1. ZrSH2 in R3m: HSEsol calculated direct gap Eg,dir 0.823 eV
2. Mg2Cd3S3Se2 in R3m: HSE06 hybrid DFT calculated direct gap Eg,dir 1.918 eV
3. Mn3Rh in Pm-3m, cubic, +2.25% biaxial strain in the (001) plane, other dimensions held: HSE06 hybrid DFT magnetic moment 1.91 μ_B/atom
4. BeHgZnTe3 in Imm2, orthorhombic: r2SCAN meta-GGA electron effective mass 0.11 m_e
5. PbCdSn2Te4 in P2/m, monoclinic, -1.6% uniaxial strain along [001]: DFT (PBEsol) lowest Γ-point phonon frequency excluding acoustic modes (imaginary reported as negative) 25.67 cm-1
6. Zr3NbSi2C2 in P3m1: PET-OMat-S (machine-learned potential) arithmetic mean of the Voigt and Reuss shear moduli 88.74 GPa, Young's modulus (Voigt–Reuss–Hill average) 223.6 GPa, elastic stiffness constant C11 250.5 GPa, elastic stiffness constant C12 96.90 GPa, elastic stiffness constant C13 108.9 GPa, elastic stiffness constant C33 269.2 GPa
7. AgCuFe2O4 in P-6m2, hexagonal: HSE06 hybrid DFT (remark: doubtful: the run may have ended in a false, metastable or unconverged electronic or spin state) formation enthalpy -0.98 eV per atom
8. cubic Laves phase NbCr2, +1.2% uniaxial strain along [110]: r2SCAN meta-GGA density of states N(E) averaged over approximately EF ± 0.2 eV 0.995 states/eV per atom, elastic strain energy 1.104 meV atom⁻¹, uniaxial stress (tension positive) 2.216 GPa